Computed values

formula; symmetry; functional; result
orthorhombic Al3Zn2Au8; Cmmm; r²SCAN; states at Fermi level with spin-orbit coupling 0.29 per eV per atom
Y2Zn16In; R3m; r²SCAN; mean interband ε2 from 800 to 2500 nm 45